formula; space group; case; theory; remark; result
gas-phase dissociation MoMeF → MoMe + F; -; -; PBE0-D3(BJ)//ωB97X-D3(BJ); not checked against measurements; bond dissociation energy at 0 K 5.03 eV
CH3O* dissociation to HCHO* + H* at the (111) surface of molybdenum; -; -; RPBE//rev-vdW-DF2; not checked against measurements; reaction energy (each species adsorbed separately) -0.02 eV
gaseous InMe2(OAc); -; -; PBE0-D3(BJ); -; "In-C distance (centre to ligand) 2.135 Å; In-O distance (centre to ligand) 2.242 Å; intrinsic atomic orbital charge on the central In 1.13 e; Bader charge on the central In 1.43 e"
amorphous InGaZnO4 generated with a cooling rate of 3 K/ps; -; "Zn atom (bonded to 4 O; to 5 O without the defect; 2.45 Å from the defect) at interstitial H (charge -1; as H on metal; nearest metals In at 1.7 Å, Zn at 2.5 Å, Ga at 2.7 Å, Ga at 2.7 Å and Ga at 3.6 Å)"; HSE06 on r2SCAN geometries; "such values missed their lab check; a learned potential made the glass; usually not the lowest form at this charge; includes a lasting rearrangement of the glass"; quadrupole coupling C_Q of ⁶⁷Zn 30.1 MHz
wurtzite Al0.67Sc0.33N alloyed with Zn and Hf at 4.17% and 4.17% of the cation sites, respectively; -; 0 GPa, Al28Sc16Hf2Zn2N48 quasirandom supercell, single configuration; DFT-r2SCAN; the same calculation in HSE06 missed its lab check; theoretical band gap (counting any defect levels) 3.22 eV
adsorbate-free Ru(0001); -; "C atom (bonded to 3 H and Pt, and to Ru of the surface; one of 2 alike) of intact adsorbed Pt(MeCp)Me3, 0.99 nm⁻² coverage"; RPBE ΔSCF on r2SCAN+rVV10 geometries; "not checked against measurements; partly dissociated, with a bond stretched by over 18%; at best metastable, as a reacted form is lower"; core-level C 1s binding-energy shift (relative to C bonded to 3 H and Pt in gaseous Pt(MeCp)Me3, after adding the adsorbate-free surface's work function) -0.61 eV
α-cristobalite SiO2(101) with 4.9 single silanols per nm²; -; "Ge atom (in F3Ge; bonded to 3 F, and to O of the surface) of reacted GeF4 (split into F3GeHO (with OH from the slab, with no bond to the surface) and F (on Si)), coverage 0.61 per nm²"; HSE06 ΔSCF on r2SCAN+rVV10 geometries; "not checked against measurements; a 3p hole stands in for the 3d one; other products may be lower"; core-level Ge 3d5/2 binding-energy shift (relative to Ge bonded to 4 F in gaseous GeF4) -1.84 eV
GaN; -; nitrogen vacancy, charge +2, spin 1/2, about C3v symmetry, nucleus: Ga with 4 N at 1.93 to 2.00 Å, 5.3 Å from the atom with the most spin, mean of 3 alike; DD-PBE0 on HSE06 geometries; this charge is never the stable one; "quadrupole coupling eQVzz/h of ⁶⁹Ga 17.2 MHz; net spin on the atom (in its Voronoi cell) 0.003 electrons"
Si3Ge:As (P-4m2, [As] = 7.5×10²⁰ cm⁻³, 2.08% of Si sites); -; ordered alloy, periodic array of neutral dopants, site beside 2 Si and 2 Ge, at the undoped r2SCAN lattice, site symmetry mm2, no spin-orbit coupling; LAK on r2SCAN geometries; "the same calculation in HSE06 missed its lab check; another form is close in energy, and other methods may prefer it; the sampled k-points may miss some valleys"; "optical effective mass (undoped host with as many electrons in jellium) 0.456 m_e; unscreened plasma energy (undoped host with as many electrons in jellium) 1.51 eV"
monoclinic HfO2; P21/c; F on O's site, in its lowest form at each charge; DFT-HSE06; "the supercell may bias an open shell's anisotropy; not checked against measurements"; "transition level above the valence band top at a hydrostatic volume change of -1.5% (0/-1) 5.673 eV; transition level above the valence band top at a hydrostatic volume change of +1.5% (0/-1) 5.595 eV; transition level above the valence band top at -2% biaxial strain in the (001) plane (0/-1) 5.828 eV; transition level above the valence band top at +2% biaxial strain in the (001) plane (0/-1) 5.485 eV; transition level above the valence band top at -1% strain under uniaxial stress along [100] (0/-1) 5.681 eV; transition level above the valence band top at +1% strain under uniaxial stress along [100] (0/-1) 5.571 eV"
aqueous cleavage of the Si-O bond of Si(OSi(OH)3)2F-OSi(OH)3 (a cluster model of SiO2) by water; -; in neat water with 3 additional explicit waters, associative route; PBE0-D3(BJ)/SMD//B3LYP-D4; "this method missed its lab check; in ωB97M-V/SMD it lies below a neighboring minimum, so is no barrier from that side"; Gibbs energy of the first transition state relative to the separated reactants (Si-O forms, 25 °C) 45.1 kJ/mol
gaseous Al(OiPr)2; -; name: diisopropoxoaluminium; ωB97M-V//ωB97X-D3(BJ); -; "Al 3s share of the extra electron's orbital in the relaxed anion 51 %; Al 3p share of the extra electron's orbital in the relaxed anion 28 %; O 2p share of the extra electron's orbital in the relaxed anion 10 %; share of the extra electron's orbital in the relaxed anion that lies outside the free atoms' occupied shells 5 %; root-mean-square radius of the extra electron's orbital in the relaxed anion 1.9 Å"
amorphous In-Ga-Zn oxide (In:Ga:Zn = 1:3:6); -; "O atom (neighbours Ga at 1.88 Å (which has 3 O), Zn at 2.04 Å (4 O), Zn at 2.10 Å (4 O), Zn at 2.16 Å (5 O); 3.1 Å from the defect) at an O vacancy (charge +1; the missing O was bonded to 1 Ga and 2 Zn; nearest metals Zn at 1.7 Å, Ga at 1.7 Å, Zn at 2.3 Å, Zn at 2.6 Å and Ga at 3.3 Å)"; DFT-r2SCAN; "a learned potential made the glass; this form is never the stable one in HSE06"; "net s spin on the atom (in its PAW sphere) 0.004 electrons; net p spin on the atom (in its PAW sphere) 0.066 electrons"
butanal adsorbed on Si0.5Ge0.5(100)-(2×1), with one H on each dimer atom; -; molecularly adsorbed at 0.82 per nm²; r2SCAN+rVV10; "not checked against measurements; one random arrangement of the alloy; at best metastable, as a reacted form is lower in r2SCAN+rVV10"; adsorption energy (negative if bound) -0.36 eV
oxygen vacancy in amorphous Ga–Zn–O (Ga:Zn = 5:1); -; sample mean; r2SCAN + transition-state theory; "a learned potential made the glass; not checked against measurements"; activation energy of the defect's diffusivity (charge +2, 100 to 400 °C) 1.60 eV
ordered Hf0.5Zr0.5O2; P-1; interstitial phosphorus, chemically ordered alloy; DFT-HSE06; "a lower state may be missing; an unsure finite-size correction; the host's gap may be too narrow; this method missed its lab check"; "transition level above valence band (+5/+3) 1.92 eV; transition level below conduction band (+5/+3) 3.53 eV"